DFT results

Within r2SCAN+rVV10, monoclinic (P21/c) Hf0.5Zr0.5O2 with Gd on 6.25% of the cation sites, Si on 3.12% of the cation sites and compensating vacancies on 1.56% of the O sites (stress-free, one quasi-random Zr15Hf14Gd2SiO63 cell) is found to have an average dynamical charge of Gd, Born (transverse) of 3.96 e, an average dynamical charge of Hf, Born (transverse) of 5.13 e, an average dynamical charge of Zr, Born (transverse) of 5.21 e, an average dynamical charge of Si, Born (transverse) of 4.08 e and an average dynamical charge of O, Born (transverse) of -2.57 e.